DFT results

| formula | space group | functional | result |
|---|---|---|---|
| post-perovskite CaPtO3 | - | DFT-PBEsol | modulus of rigidity (Hill average) 75.27 GPa; isotropic Young's modulus in the Voigt–Reuss–Hill (VRH) scheme 196.2 GPa; Voigt-Reuss-Hill Poisson ratio ν_VRH 0.303; aggregate compressional wave velocity VP 5.667 km s⁻¹; transverse sound velocity vt of the polycrystalline aggregate 3.011 km s⁻¹; Debye temperature from elastic constants 446.1 K |
| cubic Rb4H3I | Pm-3m, No. 221 | PET-OMAD-S (machine-learned potential) | modulus of rigidity (Hill average) 8.32 GPa; isotropic Young's modulus in the Voigt–Reuss–Hill (VRH) scheme 20.88 GPa; Γ-point frequency of the computational cell's topmost phonon branch 422.5 cm-1; Voigt-Reuss-Hill Poisson ratio ν_VRH 0.255; aggregate compressional wave velocity VP 3.087 km s⁻¹; transverse sound velocity vt of the polycrystalline aggregate 1.769 km s⁻¹ |
| tetragonal Hf2AuCu | P4/mmm, No. 123 | PET-OMAD-S (machine-learned potential) | modulus of rigidity (Hill average) 20.29 GPa; isotropic Young's modulus in the Voigt–Reuss–Hill (VRH) scheme 57.82 GPa; C11 142.8 GPa; C12 119.5 GPa; C13 139.6 GPa; C33 153.8 GPa |
| Ti3PtZn2 | P-3m1 | PET-OMat-S (machine-learned potential) | modulus of rigidity (Hill average) 30.57 GPa; isotropic Young's modulus in the Voigt–Reuss–Hill (VRH) scheme 84.79 GPa; C11 197.3 GPa; C12 102.2 GPa; C13 76.40 GPa; C33 218.7 GPa |
| monoclinic Al4N3P | Cm, No. 8 | DFT-PBEsol | modulus of rigidity (Hill average) 76.97 GPa; isotropic Young's modulus in the Voigt–Reuss–Hill (VRH) scheme 197.3 GPa; Voigt-Reuss-Hill Poisson ratio ν_VRH 0.281; empirical-model Hv 11.62 GPa; aggregate compressional wave velocity VP 9.218 km s⁻¹ |
| BaY3Pd | Pm-3m | DFT-PBEsol | modulus of rigidity (Hill average) 20.20 GPa; isotropic Young's modulus in the Voigt–Reuss–Hill (VRH) scheme 52.67 GPa; C11 78.64 GPa; C12 27.87 GPa; C44 17.32 GPa; Drude ħω_p (rms average over x, y and z) 2.417 eV |
| ScSbSe | I4/mmm | DFT-HSE06 | modulus of rigidity (Hill average) 34.98 GPa; isotropic Young's modulus in the Voigt–Reuss–Hill (VRH) scheme 91.21 GPa; C11 136.5 GPa; C12 83.99 GPa; C13 24.82 GPa; C33 160.2 GPa |
| monoclinic Rb4AuICl2 | P2/m, No. 10 | MACE-MPA-0 (machine-learned potential) | modulus of rigidity (Hill average) 5.93 GPa; isotropic Young's modulus in the Voigt–Reuss–Hill (VRH) scheme 15.37 GPa; Voigt-Reuss-Hill Poisson ratio ν_VRH 0.295; aggregate compressional wave velocity VP 2.362 km s⁻¹; transverse sound velocity vt of the polycrystalline aggregate 1.273 km s⁻¹; Debye temperature from elastic constants 122.0 K |